{"compound": "NbO6SbTi", "space_group": "P21/c", "method": "an independent-particle absorption spectrum (r²SCAN, shifted to HSE06's gap)", "optical anisotropy Δn (589 nm)": 0.129, "refractive index at a wavelength of 589 nm": 2.46, "computed optical absorption edge minus bandgap [eV]": 0.22}
{"compound": "SnBrCl", "space_group": "Pnma", "method": "an independent-particle absorption spectrum (r²SCAN+rVV10, shifted to HSE06's gap)", "optical anisotropy Δn (589 nm)": 0.112, "refractive index at a wavelength of 589 nm": 2.47, "computed optical absorption edge minus bandgap [eV]": 0.36}
{"compound": "CdCsSe3Y", "space_group": "Cmcm", "system": "gap: own, wavelength: 589, thickness: 500", "method": "r²SCAN+rVV10", "optical anisotropy Δn (589 nm)": 0.189}
{"compound": "F23Hg6Na3Sn4", "space_group": "P1", "method": "an independent-particle absorption spectrum (r²SCAN, shifted to HSE06's gap)", "optical anisotropy Δn (589 nm)": 0.627, "refractive index at a wavelength of 589 nm": 1.88, "computed optical absorption edge minus bandgap [eV]": 0.19}
{"compound": "AgS2Sc", "space_group": "Pnma", "method": "an independent-particle absorption spectrum (r²SCAN, shifted to HSE06's gap)", "optical anisotropy Δn (589 nm)": 0.114, "refractive index at a wavelength of 589 nm": 2.94, "computed optical absorption edge minus bandgap [eV]": 0.33}
{"compound": "NaO2Sb", "space_group": "C2/c", "method": "an independent-particle absorption spectrum (r²SCAN+rVV10, shifted to HSE06's gap)", "optical anisotropy Δn (589 nm)": 0.285, "refractive index at a wavelength of 589 nm": 2.19, "computed optical absorption edge minus bandgap [eV]": 0.41}
{"compound": "B3O6Sb", "space_group": "C2", "method": "an independent-particle absorption spectrum (r²SCAN, shifted to HSE06's gap)", "optical anisotropy Δn (589 nm)": 0.166, "refractive index at a wavelength of 589 nm": 1.81, "computed optical absorption edge minus bandgap [eV]": 0.53}
{"compound": "BaGaGeH", "space_group": "P3m1", "method": "an independent-particle absorption spectrum (r²SCAN+rVV10, shifted to HSE06's gap)", "optical anisotropy Δn (589 nm)": 0.545, "refractive index at a wavelength of 589 nm": 4.25, "computed optical absorption edge minus bandgap [eV]": 0.04}
{"compound": "K3NaHfTe4", "space_group": "Pnma", "method": "an independent-particle absorption spectrum (r²SCAN+rVV10, shifted to HSE06's gap)", "optical anisotropy Δn (589 nm)": 0.037, "refractive index at a wavelength of 589 nm": 2.37, "computed optical absorption edge minus bandgap [eV]": 0.02}
{"compound": "O5Se2Zn", "space_group": "Pbcn", "method": "an independent-particle absorption spectrum (r²SCAN, shifted to HSE06's gap)", "optical anisotropy Δn (589 nm)": 0.087, "refractive index at a wavelength of 589 nm": 2.03, "computed optical absorption edge minus bandgap [eV]": 0.31}
{"compound": "Br3LaO", "space_group": "P21", "method": "an independent-particle absorption spectrum (r²SCAN+rVV10, shifted to HSE06's gap)", "optical anisotropy Δn (589 nm)": 0.952, "refractive index at a wavelength of 589 nm": 2.40, "computed optical absorption edge minus bandgap [eV]": 0.43}
{"compound": "Li2MgN2Zn", "space_group": "R3m", "method": "an independent-particle absorption spectrum (r²SCAN+rVV10, shifted to HSE06's gap)", "optical anisotropy Δn (589 nm)": 0.014, "refractive index at a wavelength of 589 nm": 2.32, "computed optical absorption edge minus bandgap [eV]": 0.02}
{"compound": "Ca2Se4Sn", "space_group": "Cmmm", "method": "an independent-particle absorption spectrum (r²SCAN+rVV10, shifted to HSE06's gap)", "optical anisotropy Δn (589 nm)": 0.197, "refractive index at a wavelength of 589 nm": 2.69, "computed optical absorption edge minus bandgap [eV]": 0.23}
{"compound": "Br9In2Nb3", "space_group": "C2/m", "method": "an independent-particle absorption spectrum (r²SCAN+rVV10, shifted to HSE06's gap)", "optical anisotropy Δn (589 nm)": 0.083, "refractive index at a wavelength of 589 nm": 2.73, "computed optical absorption edge minus bandgap [eV]": 0.07}
{"compound": "InO4PSr", "space_group": "Pnma", "method": "an independent-particle absorption spectrum (r²SCAN+rVV10, shifted to HSE06's gap)", "optical anisotropy Δn (589 nm)": 0.115, "refractive index at a wavelength of 589 nm": 2.06, "computed optical absorption edge minus bandgap [eV]": 0.14}
{"compound": "GaSbO4", "space_group": "I41md", "method": "an independent-particle absorption spectrum (r²SCAN+rVV10, shifted to HSE06's gap)", "optical anisotropy Δn (589 nm)": 0.084, "refractive index at a wavelength of 589 nm": 1.97, "computed optical absorption edge minus bandgap [eV]": 0.67}